Computed values

* CuInSnSe4 (I-4, No. 82): r2SCAN+rVV10 and r2SCAN (remark: signs depend on the cell's orientation) e14 coefficient -0.15 C/m², e15 coefficient 0.14 C/m², e31 coefficient 0.09 C/m², e36 coefficient -0.25 C/m²